DFT results

Q: What does GW (G0W0@PBE) give for RbPb2PBr2 (P-6m2) (+1% biaxial strain in the (0001) plane)?
A: The calculated band gap is 0.56 eV.

Q: What does DFT-PBE give for AuCuSn2 (#58)?
A: The lattice constant a is 5.330 Å, the lattice constant b is 7.407 Å, the lattice constant c is 4.391 Å, the density is 9.541 g/cm³, the mean distance to the nearest neighbour is 2.721 Å and the shortest distance from Au to its first shell of neighbours is 2.665 Å.

Q: What does DFT-PBE give for MoWO6 (P4mm) (-3.6% uniaxial strain along [110], other dimensions held)?
A: The shortest distance from O to its first shell of neighbours is 1.710 Å.

Task: estimate the PET-OMat-S (machine-learned potential) result for FePtPdNi (#47) (+1.5% biaxial strain in the (010) plane).
Answer: energy relative to the unstrained cell 4.028 meV/atom and mean in-plane stress, positive in tension 3.079 GPa